Computed values

Bi4Nb4O15Cl2 (space group P-1) by r2SCAN+D4 → bulk modulus B 77 GPa
Sr7Ir4O15 (space group R32) by r2SCAN → bulk modulus B 105 GPa
TlAlO3 (space group Pnma) by r2SCAN+rVV10 → bulk modulus B 207 GPa
Ta2Os4IrGeB2 (space group P4/mbm) by r2SCAN → bulk modulus B 329 GPa
Si3N4 (space group P2/m) by r2SCAN → bulk modulus B 172 GPa; vs experiment: Si3N4 (phase not stated): bulk modulus = 235 GPa (ceramic)
TiNiRh2 (space group P42/mmc) by r2SCAN → bulk modulus B 239 GPa
Ag2Al6AsP3S4 (space group P2/m) by r2SCAN → bulk modulus B 74 GPa
Li20Al4H7F25 (space group R3) by r2SCAN → bulk modulus B 52 GPa
thallium gallium titanium oxide (Tl9GaTi3O12) (space group P21) by r2SCAN → bulk modulus B 15 GPa
Mg2SnP2Te (space group I-4m2) by r2SCAN+rVV10 → bulk modulus B 55 GPa
Ti2Fe4AlSiH (space group Pmmm) by PBEsol → bulk modulus B 225 GPa
LiMgCuAl (space group Cm) by r2SCAN → bulk modulus B 63 GPa
Si4BC4P (space group R3m) by r2SCAN → bulk modulus B 212 GPa
Zr4C3As (space group P63/mmc) by PBEsol → bulk modulus B 200 GPa
strontium zirconium nitride (SrZr4N5) (space group R-3m) by PBEsol → bulk modulus B 219 GPa
Pb8Fe2O11 (space group P4/nnc) by r2SCAN → bulk modulus B 35 GPa